DFT results

[r2SCAN meta-GGA] Pd5AuAs [P4/mmm]: mean Bader basin volume V_Bader of Pd = 16.1 Å3, mean Bader basin volume V_Bader of Au = 18.0 Å3, mean Bader basin volume V_Bader of As = 13.6 Å3
[r2SCAN+rVV10] triclinic C₇H₅Cl₂N₃ [P1̄]: mean Bader basin volume V_Bader of C = 9.4 Å3, mean Bader basin volume V_Bader of H = 5.1 Å3, mean Bader basin volume V_Bader of N = 14.1 Å3, mean Bader basin volume V_Bader of Cl = 29.8 Å3